{"formula": "amorphous InGaZnO₄ with a low mass density of 4.75 g cm⁻³", "case": "O atom (neighbours Ga at 1.84 Å (which has 3 O), Zn at 1.87 Å (4 O), Zn at 1.92 Å (4 O); 2.97 Å from the defect) at an O vacancy holding one H (charge -1; as H on metal; the missing O was bonded to 1 Ga and 3 Zn; nearest metals Ga at 1.7 Å, Zn at 1.8 Å, Zn at 2.1 Å, Ga at 3.7 Å and In at 3.7 Å)", "xc": "LAK ΔSCF on r2SCAN geometries", "remark": "not checked against measurements; a learned potential made the glass; it may ionize in a larger cell; metals trap two of the electrons, and in HSE06 such forms are almost never as stable as charge +1; without the cell's charged background, about 0.2 eV higher per unit of positive charge", "O 1s XPS binding energy shift vs. the mean over O atoms in the defect-free film [eV]": -0.87}
{"formula": "EtCOOH adsorbed on amorphous SiO2 with 2.1 OSiMe3 and 2.1 OH per nm²", "case": "molecular adsorption, coverage 0.69 nm⁻²", "xc": "rev-vdW-DF2//r2SCAN+rVV10", "remark": "not checked against measurements; distant slab atoms move, so it may depend on the cell's size; one small patch, and a learned potential made the glass; the surface is metastable, as it has a lower form; at best metastable, as a reacted form is lower in r2SCAN+rVV10", "adsorbate binding energy E_b (more negative = stronger binding) [eV]": -0.71}
{"formula": "single interstitial Mo atom in a-Ru₅₀Ti₅₀", "case": "relaxation started from the biggest holes in the network, averaged over sites", "xc": "r²SCAN", "remark": "a learned potential made the glass", "Q_B(Mo) at the TS of the lowest-E_a hop [e]": -0.14, "Mo Bader volume in the transition state for the lowest-barrier migration hop [Å³]": 18.0, "local moment on the Mo atom at the top of the lowest migration barrier [μ_B]": 0.0, "distance from Mo to its nearest atom at the easiest hop's saddle [angstrom]": 2.42}
{"formula": "Ga₂O₃ with an amorphous structure", "case": "O atom (bonded to 3 Ga at 1.84 to 1.90 Å) (the higher in coupling of 2 such), non-defective cell, melt-quench realization 1", "xc": "r2SCAN with semicore states", "remark": "such values missed their lab check; a learned potential made the glass", "¹⁷O C_Q [MHz]": 5.37}